## rutile germanium dioxide, Ir(Ge) defect, lowest-energy configuration for each charge state
DD-r²SCAN results
remark: not checked against measurements
relaxation volume (charge +1, Fermi level at the valence band top): 4.3 Å³
relaxation volume (charge +1, Fermi level at the conduction band bottom): 12.7 Å³

## hcp Co (space group P63/mmc), Pd on Co's site next to a vacancy of Co, in the lowest form on its migration path
RPBE results
remark: a rival form or path lies close; this method missed its lab check
relaxation volume: 2.1 Å³